## Na2TaNbO6 (space group No. 225)
PBE results
ν (Hill average): 0.260
longitudinal sound speed in the polycrystalline material: 7.773 km s⁻¹
polycrystalline shear wave velocity: 4.428 km s⁻¹
Debye temperature from elastic constants: 630.0 K

## Ta5MoN6 (space group No. 162), neutral antisite Mo on the Ta sublattice (site 2 of 3), 36-atom cell, μi = μi(pure element)
PET-OMat-S (machine-learned potential) results
formation enthalpy: 0.84 eV

## KNaTa2O6 (space group No. 123), Nb-for-Ta substitution, 1 of 6 replaced
LDA results
remark: doubtful: it includes the strain energy of another functional's geometry
energy of substitution: 0.86 eV

## tetragonal zirconium oxide, Ta-for-Zr substitution, x_Ta = 25%
PBE results
remark: doubtful
largest on-site spin moment: 0.584 μ_B

## TaNbV2O10 (space group No. 6), neutral vacant vanadium site (4-fold site), supercell of 28 atoms
PBE results
largest on-site spin moment: 0.376 μ_B

## rutile vanadium(IV) oxide (space group No. 136), (100) slab, 11.5 Å thin film
PET-OMat-S (machine-learned potential) results
surface formation energy: 1.03 J/m2

## PdSe2 (space group Pa-3), Rh substituting for Pd, 1 in 8
r2SCAN results
energy of substitution: -0.56 eV

## RuMo (space group No. 166)
PBE results
mean density of states in a window of roughly ±0.2 eV centred on EF: 1.068 states/eV per atom